Calculated properties

Calculations on the etch step Cl2(g) → Cl (on the site's neighbour Si) + Cl (on the site's own Si), with the surface's Si-Si parted (the first reaction of Cl2 near the Si-Si back bond of (*O)(*Si)(*SiCl)SiCl; O inserted in one of its back bonds) on silicon (100) surface in the 2×1 reconstruction with one chlorine atom at each end of every dimer (1.18 nm² supercell) with r²SCAN+rVV10 (remark: not checked against measurements) yield an adsorption energy before reaction (negative if bound) of -0.21 eV and a reaction energy (from the separated reactants to the product) of -2.37 eV.
With HSE06 on r²SCAN geometries, we obtain for silver replacing zinc at the intrinsic stacking fault on the (111) plane in ZnS (F4̄3m, no. 216) (net charge -1 e) (remark: not checked against measurements) a segregation energy (on the site nearest the fault plane, negative if bound, from the side of the polar fault on which the guest's energy is lower) of 0.009 eV and a segregation energy (on the lowest site near the fault, negative if bound, from the side of the polar fault on which the guest's energy is lower) of -0.008 eV.
With r²SCAN on HSE06 geometries, we obtain for osmium incorporated on the titanium sublattice in rutile (TiO₂) (charge +2, spin 1, about C2h symmetry, nucleus: Ti with 6 O at 1.90 to 2.10 Å, 3.65 Å from the atom with the most spin, mean of 2 alike) (remark: hardly checked against measurements for such a metal; in a test radical the isotropic part was over 25% off the all-electron value) an isotropic ⁴⁷Ti hyperfine coupling a of -1.93 MHz and an axial ⁴⁷Ti hyperfine coupling b (A∥ = a + 2b) of -0.30 MHz.
Calculations on an intermediate of the gas-phase ligand exchange Cu(dmap)2 + SiH3N(CH3)2 → Cu(N(CH3)2)(dmap) + SiH3OCH(CH2N(CH3)2)(CH3) (doublet, with both the old and the new bonds; dmap: 1-dimethylamino-2-propoxide) with ωB97X-D3(BJ) yield a Cu-O distance (bond that the reaction breaks) of 1.96 Å, a Cu-O Mayer bond order (bond that the reaction breaks) of 0.74, a Si-N distance (bond that the reaction breaks) of 1.82 Å, a Si-N Mayer bond order (bond that the reaction breaks) of 0.81, a Cu-N distance (bond that the reaction forms) of 2.06 Å and a Cu-N Mayer bond order (bond that the reaction forms) of 0.43.